| compound | space group | case | functional | result |
|---|---|---|---|---|
| VCrCl6 | - | two-dimensional (2D) nanosheet | HSE06 | largest spin moment on one atom 3.001 μB |
| NbMoN2 | P-6m2 | - | GGA-PBE | density of states within about 0.2 eV of the Fermi level 0.481 states/eV per atom; mean Fermi velocity 3.728 10⁵ m/s; shear modulus (Hill average) 140.0 GPa; Young's modulus (Hill average) 367.4 GPa; elastic constant C11 562.1 GPa; elastic constant C12 220.1 GPa |